Crystal, Symmetry, Theory, Elastic tensor component C11 [GPa], Elastic tensor component C12 [GPa], Elastic tensor component C13 [GPa], Elastic tensor component C33 [GPa], Elastic tensor component C44 [GPa], Elastic tensor component C14 [GPa]
lutetium bismuth oxide (LuBiO3), "R-3, No. 148", r2SCAN, 199, 107, 53.2, 102, 48.8, -13.2